DFT results

Compound & Theory & Shortest bond from adsorbate Al to surface Mo [Å] & Shortest bond from adsorbate N to surface Mo [Å] & Al-N bond length within the adsorbate [Å] & C-N bond length within the adsorbate [Å] \\
\hline
Al(N(CH3)2) adsorbed on Mo(111) & rev-vdW-DF2 & 2.65 & 2.26 & 1.94 & 1.48 \\